DFT results

We ran HSE06 on r2SCAN geometries on a Zn atom (with a share of the trapped electrons; neighbours O at 1.99, 2.02 and 2.03 Å; nearest metal In at 2.55 Å; 5.51 Å from the defect) at interstitial H (charge -1; as a hydroxyl; nearest metals Zn at 2.5 Å, Ga at 2.6 Å, Ga at 2.6 Å, Zn at 2.7 Å and In at 3.0 Å) in amorphous InGaZnO4 (remark: such values missed their lab check; a learned potential made the glass; it may ionize in a larger cell; metals trap two of the electrons, and in HSE06 such forms are almost never as stable as charge +1; includes a lasting rearrangement of the glass) and found that its ⁶⁷Zn C_Q is -13.1 MHz and its η (EFG) is 0.38.